First-principles data

At the r²SCAN+rVV10 level, tetragonal CaLa$_{2}$Te$_{2}$ [P4/mbm] shows a field gradient Vzz (Ca) of -3.07 ×10²¹ V/m², a field gradient's asymmetry (Ca) of 0.01, a quadrupole coupling size (Ca) of 3.03 MHz, a highest NQR line (Ca) of 0.648 MHz, a field gradient Vzz (La) of 6.17 ×10²¹ V/m² and a field gradient's asymmetry (La) of 0.92.